With r2SCAN+rVV10 with HSE06 band edges, we obtain for phosphorus-site carbon in zinc-blende indium phosphide (in the growth that favours it most) a formation energy ΔEf with the Fermi level at the center of the bandgap of 2.41 eV.

With r2SCAN with HSE06 band edges, we obtain for Al on Ca's site in Ca3AlP3 [Pnma] (site 4c at 0.27 0.25 0.29, in the growth that favours it most) a formation energy ΔEf with the Fermi level at the center of the bandgap of 0.92 eV.

Calculations on the hydrogen vacancy in Li₂HPO₃·H₂O [P2₁/c] (site 4e at 0.08 0.74 0.25, in equilibrium with the phases into which the crystal would decompose) with r2SCAN+rVV10 with HSE06 band edges yield a formation energy ΔEf with the Fermi level at the center of the bandgap of 1.56 eV.

With r2SCAN with HSE06 band edges, we obtain for strontium-site lanthanum in SrMgP₃O₂N₅ [P2₁/c] (in the growth that favours it most) (remark: further charges may be stable) a formation energy ΔEf with the Fermi level at the center of the bandgap of 0.35 eV.